DFT results

## aqueous-phase B–O bond breaking in the B(OH)F-OSi(OH)3 borosilicate-glass cluster model by HF and HCl, 1 M pre-complexed etchant, +3 explicit H2O, associative route
B3LYP-D4/C-PCM results
remark: this method missed its lab check; rough, as its top isn't a saddle
ΔG at 25 °C from the lower to the upper of the two points defining the ωB97M-V barrier: 36.3 kJ/mol

## volume diffusion of carbon in iridium
RPBE results
remark: the same calculation in r2SCAN missed its lab check
interstitial C hop barrier: 1.49 eV

## bare (-111) surface of monoclinic HfO2, band of the Si-O stretch of O bonded to two Hf and Si (mixed with the skeletal bend at Si bonded to three C and O; one mode per cell) at the reacting site after the step SiMe3Cl → SiMe3* + Cl*, in-plane cell area of 1.3 nm²
GGA-PBEsol results
remark: not checked against measurements; the product may have lower forms; rough, from few k-points
total in-plane IR intensity per cell (both components added): 48 km/mol

## α-aluminum oxide, substitutional C on the O site adjacent to substitutional F on the O site, charge 0, spin 1/2, about C1 symmetry, nucleus: Al with 4 O at 1.82 to 2.08 Å and 1 C at 1.97 Å, 1.97 Å from the atom with the most spin
r²SCAN on HSE06 geometries results
remark: the isotropic part lacks core polarization
²⁷Al isotropic hyperfine coupling constant: 66.4 MHz
²⁷Al anisotropic hyperfine constant b (A∥ = a + 2b): 8.73 MHz

## melt-quenched amorphous InGaZnO4 (quench rate 3 K/ps), Zn atom (bonded to 4 O; 3.73 Å from the defect) at an O vacancy with one H 4.4 Å away (charge +1; as H on metal; the missing O was bonded to 2 Ga and 1 Zn; the metals nearest to the vacant site are Ga at 1.8 Å, Ga at 2.0 Å, Zn at 2.7 Å, Zn at 2.9 Å and Zn at 3.2 Å)
LAK on r²SCAN geometries results
remark: such values missed their lab check; a learned potential made the glass
⁶⁷Zn C_Q: -22.2 MHz

## Si(110) with adsorbed H covering the rest of the surface, band of the umbrella of CH3 bonded to Si (one mode per cell) at the reacting site after the step SiH3CH3(g) → SiH2CH3* + H* (at two bonded surface atoms (bare Ge and bare Ge)), in-plane cell area of 1.3 nm²
GGA-PBEsol results
remark: the product may have lower forms
ω_harm: 1206 cm⁻¹

## amorphous Ga-Zn oxide (Ga:Zn = 1:2), O atom (bonded to 4 Zn; 3.17 Å from the defect) at an O vacancy holding two H (charge 0; as two H on metals; the missing O was bonded to 1 Ga and 3 Zn; nearest metals Ga at 1.7 Å, Zn at 2.2 Å, Zn at 2.4 Å, Zn at 2.5 Å and Zn at 3.3 Å)
r2SCAN meta-GGA results
remark: such values missed their lab check; a learned potential made the glass; includes a lasting rearrangement of the glass
C_Q(¹⁷O): -2.01 MHz
EFG asymmetry parameter η: 0.34

## interstitial O near the interface of Hf0.5Zr0.5O2/SiO2 on Si(001), 0.7 Å into the amorphous SiO2 from interface 2, the first interface of SiO2 with Hf0.5Zr0.5O2, bonded to 1 Hf + 2 Zr at charge 0, bonded to 1 Hf + 2 Si at charge -2
HSE06 hybrid DFT results
remark: one site in one model; one charge is only metastable; its depth differs with its charge; this method missed its lab check; includes rebonding
mass-weighted displacement ΔQ between charge states -1 and -2: 18.0 amu^½ Å

## GaN (10-10) facet with one Ga–NH2 bond per top Ga and one N–H bond per top N, reaction N-GaCl2* + NH3 → N-GaCl(NH2)* + HCl (co-reactant's ligand exchange; following N-H* + GaCl3 → N-GaCl2* + HCl; the grafted Ga is bonded to one N and one NH2 of the surface), in-plane supercell area of 0.99 nm²
HSE06-D3(BJ)//r²SCAN+rVV10 results
remark: r2SCAN+rVV10 missed its lab check on barriers; a higher saddle may lie on the way
activation energy from the adsorbed state: 0.81 eV
ΔE‡ relative to separated reactants: 0.34 eV
transition-state energy relative to the adsorbed products: 0.85 eV
maximum rise in energy from any state to a later one on the full reaction and desorption profile: 1.62 eV

## perovskite modification of LaLuO3, (111) layer biaxially strained by -2%, P21/c space group
r²SCAN+rVV10 results
remark: not checked against measurements; 4f levels left out
O contribution to the valence band maximum: 0.90
Lu contribution to the valence band maximum: 0.07
La character of the CBM: 0.67
Lu character of the CBM: 0.30

## titanium trialuminide (Al3Ti) (No. 139), isolated [110] nanowire with a diameter of 1.33 nm, made, tI8 D0₂₂ lattice, 48 atoms per period along the axis, as Al36Ti12
r2SCAN meta-GGA results
remark: magnetic here, unlike the bulk, perhaps spuriously
max. site magnetic moment: 1.40 μ_B
minimum local magnetic moment (negative if antiparallel to the largest): -0.19 μ_B
signed sum of atomic magnetic moments in the 48-atom cell: 5.45 μ_B

## a-GaZnO (Ga:Zn = 1:1), Zn atom (bonded to 5 O; 3.74 Å from the defect) at an O vacancy holding two H (charge 0; as two H on metals; the missing O was bonded to 2 Ga and 1 Zn; nearest metals Ga at 1.7 Å, Ga at 2.0 Å, Zn at 2.4 Å, Zn at 3.0 Å and Zn at 3.3 Å)
HSE06 on r²SCAN geometries results
remark: such values missed their lab check; a learned potential made the glass
⁶⁷Zn C_Q: -33.5 MHz

## niobium diboride (NbB2) (No. 191), Cl interstitial defect, additional low-lying site, Cl in 2-fold B coordination, offset by 1.11 Å from the nearest unrelaxed B position
PBEsol on rescaled r²SCAN geometries results
remark: not checked against measurements; the real crystal is probably full of vacancies, unlike this ideal one; the small cell strains the interstitial, raising its energy
ΔE without ZPE vs. the lowest-energy r2SCAN site (Cl next to 1 B): 0.37 eV

## antimony adatom on palladium (111)
transition-state theory on r²SCAN+rVV10 with PBEsol's prefactor results
remark: this method missed its lab check on barriers; the slab's magnetism may be an artefact; only a scale, as the barrier is under 3 kT
Γ_hop per path in the easiest direction at 400 °C: 2.1e+11 s⁻¹

## Rh(hfac) adsorbed on Rh(100), hfac: hexafluoroacetylacetonate
RPBE//rev-vdW-DF2 results
remark: the same calculation in rev-vdW-DF2 missed its lab check; a bond is so stretched that an adsorbate may be little more than its pieces
E_f [Rh(s)/H2O(g)/CH4(g)/HF(g)/H2(g) references]: 12.12 eV

## a-GaZnO (Ga:Zn = 1:5), O atom (bonded to 1 Ga and 2 Zn; 2.98 Å from the defect) at an O vacancy with one H 2.8 Å away (charge -1; as H on metal; the missing O was bonded to 1 Ga and 2 Zn; the metals nearest to the vacant site are Zn at 1.5 Å, Ga at 1.6 Å, Zn at 1.9 Å, Zn at 3.2 Å and Zn at 3.5 Å)
HSE06 on r²SCAN geometries results
remark: such values missed their lab check; a learned potential made the glass; metals trap two of the electrons, and in HSE06 such forms are almost never as stable as charge +1
C_Q(¹⁷O): 4.90 MHz

## a-InGaO (In:Ga = 1:5), Ga atom (bonded to 4 O; 3.20 Å from the defect) at interstitial H (charge -1; as a hydroxyl; nearest metals Ga at 2.6 Å, Ga at 2.6 Å, Ga at 2.8 Å, Ga at 2.8 Å and In at 3.0 Å)
r2SCAN meta-GGA results
remark: not checked against measurements; a learned potential made the glass; the structure isn't a minimum in HSE06; metals trap two of the electrons, and in HSE06 such forms are almost never as stable as charge +1; includes a lasting rearrangement of the glass; without the cell's charged background, about 0.2 eV higher per unit of positive charge; with the core hole its sign may differ
Ga 1s binding energy shift in the initial-state approximation, relative to the Ga mean in the pristine film: -0.11 eV
change in the atom's initial-state Ga 1s binding energy on introducing the defect: 0.12 eV

## wurtzite beryllia (No. 186), missing Be atom adjacent to a H interstitial defect, charge -1, Cs symmetry, local vibrational mode: the highest of 3, mainly a stretch of O-H
r2SCAN meta-GGA results
harmonic vibrational wavenumber: 3231 cm⁻¹
ω_harm (defect H → D): 2353 cm⁻¹
harmonic frequency ω with an O atom 1.00 Å away from the defect's H labeled as ¹⁸O instead of ¹⁶O: 3221 cm⁻¹

## the gas-phase ligand exchange Si(CH3)3(N(CH3)2) + GeH4 → SiH(CH3)2(N(CH3)2) + GeH3CH3
ωB97M-V//ωB97X-D3(BJ) results
κ_Eckart (highest TS, 100 °C): 1.1
κ_Eckart (highest TS, 200 °C): 1.1
κ_Eckart (highest TS, 300 °C): 1
κ_Eckart (highest TS, 400 °C): 1

## amorphous phase of Ta2O5, reaction Ta-O + H2S → Ta-SH + H-O of one molecule with one Ta-O bond, for cleavage of one 2.01 Å bond selected for a low transition-state energy, where the attacked Ta has 5 O neighbors and the departing O has 3 Ta neighbors, with angles of 100° and 141° to the bond at that O
r²SCAN on r²SCAN+rVV10 geometries results
remark: barely checked against measurements; a learned potential made the glass; probably about 0.2 eV too low, to judge by coupled cluster on molecules; the search is unsure in glasses with a metal; the attacked bond doesn't fully break; the product is barely a minimum
E(TS) − E(free molecule) − E(empty glass): 1.16 eV
ETS − E(lowest state of the molecule beside the bond): 0.76 eV

## zincblende boron nitride, substitutional C on the B site adjacent to substitutional Mg on the B site, charge state 0
r2SCAN meta-GGA results
N Bader charge (one atom, 3.0 Å from the defect center): -2.23 e
average Bader charge of 2 B atoms 3.4 Å from the defect center: 2.19 e
B Bader charge (one atom, 3.8 Å from the defect center): 2.20 e

## Al(CH3)2Cl* → Al(CH3)2* + Cl* on C-precovered, Al-terminated Al3Ta(110) (8.6 C/nm²), in-plane cell area 1.4 nm²
harmonic transition-state theory on r²SCAN+rVV10//rev-vdW-DF2 results
remark: the same calculation in rev-vdW-DF2 missed its lab check on clean surfaces' barriers; the surface itself rearranges; an adsorbed state may be short-lived; it may split as it lands; the layer has a lower arrangement that the search missed; may include a further rebuilding of the surface; further bonds break past the saddle
log10(kf/s⁻¹) at 200 °C: 7.1
log10(kf/s⁻¹) at 300 °C: 8.2
log10(kf/s⁻¹) at 400 °C: 8.9

## Si-Si bond-breaking attack of NH2O⁻(aq) on the SiH2F-SiH3 cluster model of silicon, extra explicit waters: 3, etchant: 1 M, mechanism: associative
LC-ωPBE-D3(BJ)/SMD//B3LYP-D4 results
remark: this method missed its lab check; no saddle was found, so a constrained structure stands in for it
ΔG_TS1 relative to the sum of the isolated reactants (Si–O bond making, T = 25 °C): 29.4 kJ/mol

## O vacancy near the interface of SiO2 on the polar faces of 4H-SiC, 3.1 Å into the amorphous SiO2 from interface 1, the Si face, (0001), of 4H-SiC against SiO2, total charge 0, reaction: Si-Si + NH3 → Si-NH2 + H-Si
RPBE results
remark: one path at one site in one model; the bonds that change differ from those named; an end point may not be fully relaxed; the products have a lower arrangement; not checked against measurements
energy of the final state with respect to the neutral site plus free NH3: 0.66 eV